DFT results

r2SCAN+D4 run on A15 Cr₃Ir finished: μ_spin(Cr) = 1.97 Bohr magnetons